DFT results

- gaseous TiF4(NCMe), name: (acetonitrile)tetrafluorotitanium: ωB97M-V//ωB97X-D3(BJ) Ti 3d contribution to the orbital occupied by the extra electron in the fragmented anion 73 %, F 2p contribution to the orbital occupied by the extra electron in the fragmented anion 14 %, contribution from outside the free atoms' occupied shells to the added electron's orbital in the fragmented anion 10 %, spatial extent (rms radius) of the excess-electron orbital in the fragmented anion 1.1 angstrom